Pd6SbTe2 in I4mm, #107, biaxially strained by +1% in the (001) plane / HSE06 / theoretical band gap 0.00 eV
GaAl4As2Sb3 in I-4m2, #119, -1.5% biaxial (001) strain at constant perpendicular cell length / r2SCAN+D4 / theoretical band gap 1.23 eV
barium copper oxide BaCu2O3 in Cmmm, #65, biaxially strained by -0.5% in the (001) plane / HSE06 / theoretical band gap 0.00 eV
HfZrTaNbSn2 in C2 / HSE06 / theoretical band gap 0.00 eV
LaMnSiN in P4/nmm, #129, under uniaxial strain of -3.6% in the [001] direction / HSE06 / theoretical band gap 0.00 eV
calcium silver silicide CaAg2Si2 in I4/mmm, #139, biaxially strained by -1.2% in the (100) plane / PBEsol / theoretical band gap 0.00 eV
Sr-Rh-Ni-Bi compound Sr2Rh4NiBi3 in P-4m2, #115 / mBEEF / theoretical band gap 0.00 eV
Ir-Hg-Ga compound Ir4HgGa3 in P4/mmm, #123 / HSE06 / theoretical band gap 0.00 eV
Au7Cu in Fmmm / vdW-DF2 / theoretical band gap 0.00 eV
ThPb in P4/mmm / r2SCAN / theoretical band gap 0.00 eV
Au-Pd-Sn compound Au2PdSn4 in R-3m, #166 / r2SCAN+SOC / theoretical band gap 0.00 eV
magnesium gallium vanadium oxide Mg2GaVO6 in R3, #146 / GW (G0W0 from HSE06) / theoretical band gap 4.25 eV